Calculated properties

Sm2Cr2Co15 [R-3m], (10-11) surface
functional: r2SCAN
surface energy: 1.71 J/m2